DFT results

Crystal & Space group & Method & DOS near E$_{F}$ (about ±0.2 eV) [states/eV per atom] & Fermi velocity averaged over the Fermi surface [10⁵ m/s] \\
\hline
MgHf$_{2}$C & #166 & PBEsol+SOC & 0.483 & 3.456 \\